Computed values

Q: What does GGA-PBEsol give for Sr2Mg2ZnGa3Si4 [#8]?
A: The bulk elastic modulus is 54 GPa.

Q: What does GGA-PBEsol give for intermetallic Mg2RhAl3 [#166] (at 5 GPa)?
A: The volume per atom is 15.8 Å³/atom.

Task: estimate the GGA-PBEsol result for intermetallic TaW5Mo [#42] (-4.5% biaxial strain in the (001) plane).
Answer: volume per atom 15.1 Å³/atom

Q: What does r²SCAN give for BaCoS2O8 [#148]?
A: The E_f is -1.97 eV atom⁻¹.

When unstrained CuO (C2/c) is measured, the density is 6.45 g/cm³ (298 K).
Task: estimate the r²SCAN result for CuO (copper oxide) [#131] (+1.5% biaxial strain in the (110) plane).
Answer: lattice parameter a 2.881 angstrom, lattice constant c 5.213 angstrom, density ρ 6.112 g cm⁻³, ⟨dNN⟩ 1.942 angstrom, minimum distance from Cu to its nearest neighbors 1.942 angstrom and longest Cu bond length in the first coordination shell 1.942 angstrom

Task: estimate the rVV10 result for Re2MoSe2Te4 [#156].
Answer: E_f 0.05 eV atom⁻¹

Task: estimate the r²SCAN result for Al3SbAs2 [#164].
Answer: E_f -0.17 eV atom⁻¹

Task: estimate the r²SCAN result for intermetallic MgSnBi2 [#122].
Answer: volume per atom 37.6 Å³/atom